[derived from HSE06 and from r²SCAN's bands fitted to HSE06's (with spin-orbit coupling)] guanajuatite (Bi₂Se₃), temperature: 300, bands: hse06, carriers: electrons, doping: 19: calculated band-gap energy (incl. SOC) = 1.00 eV [expt.: Bi2Se3 (tetradymite, R-3m): band gap = 0.27 eV (298 K)]